formula	space group	method	volume [Å^3/atom]
Ba4Sr4Ca4H5F19	P3m1	HSE06	16.7